First-principles data

r²SCAN+U gives CuEr2O14S2Te2 (P-1) a total moment (4f moments not included) of 0.00 μB per formula unit.

r²SCAN+rVV10 gives CH4BaN6O4 (P-1) a formation enthalpy of -0.70 eV/atom.

DFT (r2SCAN) predicts that Ba2GeSi (P21/m) has a density of states at the Fermi level of 0.23 per eV per atom.

r²SCAN+U predicts that ordered CaW0.5Mo0.5O3 (C2/m) has an average Bader volume of Ca of 11.9 Å^3, an average Bader volume of W of 9.5 Å^3, an average Bader volume of Mo of 12.1 Å^3 and an average Bader volume of O of 12.9 Å^3.

DFT (r2SCAN) predicts that NiRuSc (Imma) has a real part of the dielectric function at 633 nm of -7.1 and an Im(ε) at 633 nm of 31.

r²SCAN+rVV10 shifted to the HSE06 gap gives C15H19ClO3 (P-1) a n (λ = 589 nm, E at 28° to b) of 1.54, a refractive index at 589 nm at 38° to the c axis of 1.71 and a real part of the refractive index at 589 nm with the electric field 51° off the a axis of 1.80.

DFT (r2SCAN) gives CuNb3Pd (I4mm) a ρλ product along the least favorable axis of 27.7 ×10⁻¹⁶ Ω m².

r²SCAN+rVV10 gives LaLiSb2 (P4/nmm) an average Bader volume of Li of 3.8 Å^3, an average Bader volume of La of 23.9 Å^3 and an average Bader volume of Sb of 39.2 Å^3.

DFT (r2SCAN) predicts that BaSrSi (Pnma) has a calculated direct band gap of 0.16 eV.

r²SCAN+rVV10 gives CoSe2Te (P21/m) a DOS(E_F) (with SOC) of 0.49 per eV per atom.

r²SCAN+rVV10 predicts that AuLa2Te (Cmcm) has an elastic stiffness constant C11 of 91.2 GPa, an elastic stiffness constant C12 of 38.5 GPa, an elastic stiffness constant C13 of 60.3 GPa, an elastic stiffness constant C22 of 112 GPa, an elastic stiffness constant C23 of 44.1 GPa and an elastic stiffness constant C33 of 93.2 GPa.

DFT (r2SCAN) predicts that Ag2Al2Ga (P-3m1) has an imaginary part of the interband dielectric function at 0.5 eV of 189, an imaginary part of the interband dielectric function at 0.75 eV of 145, an imaginary part of the interband dielectric function at 1 eV of 85, an imaginary part of the interband dielectric function at 1.25 eV of 58, an imaginary part of the interband dielectric function at 1.5 eV of 40 and an imaginary part of the interband dielectric function at 2 eV of 22.